First-principles data

Task: estimate the r2SCAN result for TiCu₂Zn₃ in P4/mmm, no. 123.
Answer: 450 nm reflectance 45 %, 550 nm reflectance 51 %, 633 nm reflectance 58 % and 650 nm reflectance 59 %

Task: estimate the HSE06 result for Tl₂MnTi₂S₆ in C2/m, no. 12.
Answer: calculated E_g 1.14 eV

Q: What does r2SCAN give for LiEuP₃O₉ in P1̄, no. 2?
A: The electric field gradient V_zz at Li is -0.086 ×10²¹ V/m², the η of the EFG at Li is 0.66, the magnitude of the Li quadrupole coupling constant is 0.083 MHz, the maximum lithium nuclear quadrupole resonance (NQR) frequency is 0.044 MHz, the electric field gradient V_zz at Eu is 16.4 ×10²¹ V/m² and the η of the EFG at Eu is 0.18.

Task: estimate the r2SCAN result for Hf₂InP in R3m, no. 160.
Answer: average interband ε₂ between 800 and 2500 nm 26

Task: estimate the r2SCAN result for Y₂Ir₃PtGe₄ in P4̄m2, no. 115.
Answer: ε_2^inter(3 eV) 9.1 and ε_2^inter(5 eV) 8.0

Q: What does r²SCAN+rVV10 give for AlSiTe₃ in P3̄1m, no. 162?
A: The electric field gradient V_zz at Te is 35.3 ×10²¹ V/m² and the η of the EFG at Te is 0.30.

Q: What does r2SCAN give for Nb₆CrRu₅ in Cmmm, no. 65?
A: The magnetic moment per atom is 0.00 Bohr magnetons per atom.

Q: What does r2SCAN give for Pd₆AuH₃ in P1, no. 1?
A: The average Bader volume per Pd atom is 15.2 Å3, the average Bader volume per Au atom is 18.2 Å3 and the average Bader volume per H atom is 2.7 Å3.